DFT results

Ba2CaPd (Pnna, orthorhombic)
functional: r²SCAN
average net Bader charge per Ba atom: 0.83 e
average net Bader charge per Ca atom: 0.54 e
average net Bader charge per Pd atom: -2.20 e

Ba3InHf2O9 (P-3m1, trigonal)
functional: r²SCAN
ρλ product along the least favorable axis: 43.3 ×10⁻¹⁶ Ω m²
transport spin polarisation: -100 %

TiRhPdGa (I-4m2, tetragonal)
functional: r²SCAN
real part of the dielectric function at 633 nm: 13
imaginary relative permittivity (2nk) at 633 nm: 24

Sc4In2O9 (P-3c1)
functional: r²SCAN
mean Bader atomic volume of scandium: 8.5 Å^3
mean Bader atomic volume of indium: 11.9 Å^3
mean Bader atomic volume of oxygen: 13.7 Å^3